Calculated properties

When Cd4Te3Se [Pmm2] is calculated with the study of doping limits (r2SCAN+rVV10, against HSE06's band edges), the n-type doping limit (E_CBM − EF) is -0.47 eV and the VBM-referenced Fermi energy at the hole-doping limit is -0.21 eV.
We ran r2SCAN+rVV10 on monoclinic CdHCl3 [P2_1/m] and found that its V/N is 21.9 A^3/atom.
We ran the study of a defect (r2SCAN+rVV10, against HSE06's band edges) on a Cl interstitial defect (Cl_{i}) in cubic ordered GaSb0.25As0.75 [P-43m] and found that its defect formation energy for a midgap Fermi level, minimized over the allowed atomic chemical potentials is 2.85 eV and its ΔEf of the interstitial (EF at mid-gap, μ of the pure element) is 1.16 eV.
We ran DFT-r2SCAN on Ni as a dilute alloying solute in orthorhombic Zr3InN [Cmcm] and found that its dilute heat of solution of Ni is -0.13 eV, its enthalpy of dissolution per Ni atom at saturation is 0.96 eV and its ΔV per Ni atom is -9.9 Å3.
When tetragonal Hf5Te4 [I4/m] is calculated with r2SCAN+rVV10, the calculated electronic band gap is 0.00 eV.
When hexagonal Nb2MnFe3 [P6_3/mmc] is calculated with DFT-PBEsol, the enthalpy of formation is -0.18 eV per atom.
We ran DFT-r2SCAN on orthorhombic Sc5As2Se2 [Cmce] and found that its maximum local magnetic moment is 0.33 μB, its μ0M is 0.00 T, its abs((N_↑ − N_↓)/(N_↑ + N_↓)) at EF is 0.00 % and its E(lowest non-FM order) − E(FM) is -7 meV per magnetic atom.
When Mg3CdO4 [P-43m] is calculated with r2SCAN+rVV10, the V/N is 12.8 A^3/atom.
When Y3N2 [R-3m] is calculated with DFT-r2SCAN (remark: the magnetic order is undecided), the maximum local magnetic moment is 0.10 μB, the μ0M is 0.02 T and the E(lowest non-FM order) − E(FM) is 2 meV per magnetic atom.
When a triclinic Pd13B2(131) slab [P-1] is calculated with DFT-r2SCAN, the WF is 5.04 eV.
When a tetragonal Nb4Ni4Si7(100) slab [I4/mmm] (no spin) is calculated with DFT-r2SCAN, the surface energy is 1.96 J/m².
When tetragonal Zr3Ge [P4_2/n] is calculated with r2SCAN+rVV10, the magnetization M is 0.00 μB/atom.
We ran r2SCAN+rVV10 on trigonal ordered Hg0.8Cd0.2S [P3m1] and found that its enthalpy of formation is -0.31 eV per atom.
When P as a dilute alloying solute in monoclinic Ti4C3 [C2/m] is calculated with DFT-r2SCAN, the dilute heat of solution of P is -1.52 eV, the enthalpy of dissolution per P atom at saturation is 1.52 eV and the ΔV per P atom is 10.7 Å3.
We ran DFT-r2SCAN on orthorhombic V4Al5 [Fmmm] and found that its V/N is 14.6 A^3/atom.
When an orthorhombic MgPtIn(101) slab [Pnma] is calculated with DFT-r2SCAN, the surface energy is 0.99 J/m².
When the (101) surface of Cu2AlBS4 [I-4] is calculated with DFT-r2SCAN, the surface energy is 0.48 J/m².
We ran DFT-r2SCAN on orthorhombic ScHfSi2 [Amm2] and found that its magnetization M is 0.00 μB/atom.
We ran DFT-r2SCAN on monoclinic Y2Fe2B2C [C2/m] and found that its enthalpy of formation is -0.39 eV per atom.
When an orthorhombic Ti2AlGe3(113) slab [Amm2] is calculated with r2SCAN+rVV10, the surface energy is 1.60 J/m².
When calcite-type GaBO3 is calculated with DFT-HSE06, the clamped-ion dielectric permittivity ε(∞) is 3.36, the lowest Γ-point optical vibrational wavenumber is 220 cm-1 and the max. Gamma-point phonon frequency (incl. LO/TO splitting) is 1444 cm-1.
When a neutral O monovacancy (VO) in russellite Bi2WO6 is calculated with DFT-r2SCAN, the ΔM_tot per vacancy is 0.00 μB.
We ran DFT-r2SCAN on hexagonal ErGaO3 and found that its incompressibility is 184 GPa.
We ran DFT-r2SCAN on rhombohedral Fe6CoGe [R3m] and found that its V/N is 11.7 A^3/atom.